1. CdZn3O4 in P-4m2: GGA-PBEsol lowest zone-center optical phonon frequency (negative if imaginary) 63.27 1/cm
2. Al2GaInP4 in Amm2, orthorhombic: PET-MAD-S 1.6 (machine-learned potential) mean atomic volume 21.7 Å^3/atom